First-principles data

DFT-r2SCAN gives strontium thioaluminate (Cccm, #66) an effective mass of the electron polaron of 1.2 mₑ. DFT-r2SCAN gives the 193Ir Mössbauer parameters of Y$_{2}$IrZn (P2$_{1}$/m, #11) an Ir quadrupole splitting of 2.66 mm/s, a main component V$_{zz}$ of the EFG tensor at Ir of 16.2 ×10²¹ V/m² and an EFG asymmetry parameter η at the Ir site of 0.63. DFT-r2SCAN gives the 99Ru Mössbauer spectrum of HfRuRhSn (I-4m2) a Ru IS vs. Ru metal of -0.49 mm/s, a Ru quadrupole interaction eQV_zz of 0.07 mm/s, a main component V$_{zz}$ of the EFG tensor at Ru of 0.93 ×10²¹ V/m² and an EFG asymmetry parameter η at the Ru site of 0.00. DFT-r2SCAN predicts that LiHoS$_{2}$ (R-3m, #166) has a hole-polaron mass m$_{pol}$ of 2.2 mₑ. r²SCAN+U+rVV10 predicts that HgFeO$_{3}$ (P2$_{1}$/m, #11) has a main component V$_{zz}$ of the EFG tensor at Hg of 32.8 ×10²¹ V/m², an EFG asymmetry parameter η at the Hg site of 0.35, a size of the Hg NMR quadrupolar coupling C$_{Q}$ of 307 MHz and a highest-frequency Hg NQR line of 157 MHz. r²SCAN with spin–orbit coupling gives VCr$_{3}$Al$_{2}$C$_{2}$ (P3m1, #156) an orbital moment of V with magnetisation in the [0.50 1 −0.66] direction of 0.001 Bohr magnetons and an orbital moment of V with magnetisation in the [0.50 1 0.06] direction of -0.006 Bohr magnetons. DFT-r2SCAN predicts that Mo$_{4}$Rh$_{3}$Ir$_{2}$ (C2/m, #12) has a main component V$_{zz}$ of the EFG tensor at Ir of 2.72 ×10²¹ V/m², an EFG asymmetry parameter η at the Ir site of 0.71, a size of the Ir NMR quadrupolar coupling C$_{Q}$ of 53.6 MHz and a highest-frequency Ir NQR line of 28.9 MHz. DFT-r2SCAN gives Sr6Y2Al4O15 (C2) (at 300 K) a v$_{median}$ of heat-carrying phonons of 2.1 km/s. DFT-r2SCAN predicts that the 197Au Mössbauer parameters of MnPdAu (Cm, #8) has an Au quadrupole splitting of -0.82 mm/s, a main component V$_{zz}$ of the EFG tensor at Au of -7.07 ×10²¹ V/m² and an EFG asymmetry parameter η at the Au site of 0.78. DFT-r2SCAN gives Mg$_{8}$Ir$_{2}$Sn (Immm, #71) a main component V$_{zz}$ of the EFG tensor at Ir of -9.82 ×10²¹ V/m², an EFG asymmetry parameter η at the Ir site of 0.26, a size of the Ir NMR quadrupolar coupling C$_{Q}$ of 194 MHz and a highest-frequency Ir NQR line of 97.9 MHz. r²SCAN with spin–orbit coupling gives CoNiRh$_{4}$Ga$_{2}$ (P4/mmm, #123) a magnetic anisotropy energy density of 0.30 MJ/m³, an E$_{MCA}$ of 0.099 meV per magnetic atom, a μ₀H_K of 1.4 T, a dimensionless magnetic hardness (κ) of 1.10 and an upper bound on (BH)_max of 62 kJ/m³. r²SCAN with HSE06 band edges gives a lanthanum dopant on a barium site (LaBa) in BaZrN$_{2}$ (P4/nmm, #129) (defect formation energy minimized over growth conditions) (remark: further charges may be stable) a formation energy (charge 0, Fermi level at VBM) of 0.45 eV.